Simulation summary

When ZnInScMg (space group No. 47) is calculated with PET-OMat-S (machine-learned potential), the shear modulus (Hill average) is 36.16 GPa, the Young's modulus (Hill average) is 90.45 GPa, the Poisson's ratio (Hill average) is 0.251, the longitudinal speed of sound in a polycrystal is 4.633 km/s, the transverse speed of sound in a polycrystal is 2.672 km/s and the elastic Debye temperature is 323.0 K. We ran PET-OMat-S (machine-learned potential) on Sc$_4$P$_3$N (space group No. 221) and found that its shear modulus (Hill average) is 67.30 GPa, its Young's modulus (Hill average) is 167.9 GPa, its highest zone-centre vibration of the computed cell is 368.4 cm⁻¹, its Poisson's ratio (Hill average) is 0.247, its longitudinal speed of sound in a polycrystal is 7.606 km/s and its transverse speed of sound in a polycrystal is 4.406 km/s. We ran DFT (PBEsol) on AgCuZnSnTe4 (space group I-4) and found that its shear modulus (Hill average) is 18.09 GPa, its Young's modulus (Hill average) is 48.43 GPa, its elastic constant C11 is 65.26 GPa, its elastic constant C12 is 42.08 GPa, its elastic constant C13 is 42.54 GPa and its elastic constant C33 is 64.71 GPa. We ran MACE-MPA-0 (machine-learned potential) on Nb$_2$VC$_2$ (space group No. 71) and found that its shear modulus (Hill average) is 114.7 GPa, its Young's modulus (Hill average) is 299.2 GPa, its Poisson's ratio (Hill average) is 0.304, its longitudinal speed of sound in a polycrystal is 7.567 km/s, its transverse speed of sound in a polycrystal is 4.013 km/s and its elastic Debye temperature is 580.6 K. We ran PET-OMAD-S (machine-learned potential) on ordered AgI$_{0.75}$Cl$_{0.25}$ (space group No. 221) and found that its shear modulus (Hill average) is 11.63 GPa, its Young's modulus (Hill average) is 32.21 GPa, its highest zone-centre vibration of the computed cell is 121.9 cm⁻¹, its Poisson's ratio (Hill average) is 0.385, its longitudinal speed of sound in a polycrystal is 2.992 km/s and its transverse speed of sound in a polycrystal is 1.296 km/s. We ran DFT (PBEsol) on PbZrCa$_2$O$_6$ (space group No. 146) and found that its shear modulus (Hill average) is 61.75 GPa, its Young's modulus (Hill average) is 160.9 GPa, its elastic constant C11 is 243.7 GPa, its elastic constant C12 is 117.5 GPa, its elastic constant C13 is 89.51 GPa and its elastic constant C33 is 173.3 GPa. When SnAg$_4$Mg (space group No. 216) is calculated with MACE-MPA-0 (machine-learned potential), the shear modulus (Hill average) is 18.22 GPa, the Young's modulus (Hill average) is 49.78 GPa, the elastic constant C11 is 76.86 GPa, the elastic constant C12 is 54.41 GPa, the elastic constant C44 is 25.21 GPa and the Poisson's ratio (Hill average) is 0.366. When Ta$_3$C$_2$As (space group No. 194) is calculated with PET-OMat-S (machine-learned potential), the shear modulus (Hill average) is 131.3 GPa, the Young's modulus (Hill average) is 332.5 GPa, the elastic constant C11 is 372.8 GPa, the elastic constant C12 is 118.4 GPa, the elastic constant C13 is 193.7 GPa and the elastic constant C33 is 395.9 GPa. We ran MACE-MPA-0 (machine-learned potential) on CuAuS (space group No. 63) and found that its shear modulus (Hill average) is 18.46 GPa, its Young's modulus (Hill average) is 49.65 GPa, its Poisson's ratio (Hill average) is 0.345, its longitudinal speed of sound in a polycrystal is 3.042 km/s, its transverse speed of sound in a polycrystal is 1.480 km/s and its elastic Debye temperature is 184.8 K. We ran SevenNet-l3i5 (machine-learned potential) on La$_4$Ba$_3$Se$_9$ (space group No. 146) and found that its shear modulus (Hill average) is 10.71 GPa, its Young's modulus (Hill average) is 29.45 GPa, its elastic constant C11 is 50.26 GPa, its elastic constant C12 is 37.54 GPa, its elastic constant C13 is 27.68 GPa and its elastic constant C33 is 66.62 GPa. We ran PET-MAD-S 1.6 (machine-learned potential) on PtIrW$_2$ (space group No. 123) and found that its shear modulus (Hill average) is 161.5 GPa, its Young's modulus (Hill average) is 408.0 GPa, its elastic constant C11 is 436.5 GPa, its elastic constant C12 is 271.0 GPa, its elastic constant C13 is 160.8 GPa and its elastic constant C33 is 525.5 GPa. We ran SevenNet-l3i5 (machine-learned potential) on FeRhSrB$_2$ (space group No. 119) and found that its shear modulus (Hill average) is 38.01 GPa, its Young's modulus (Hill average) is 98.93 GPa, its elastic constant C11 is 168.1 GPa, its elastic constant C12 is 59.41 GPa, its elastic constant C13 is 45.56 GPa and its elastic constant C33 is 122.3 GPa.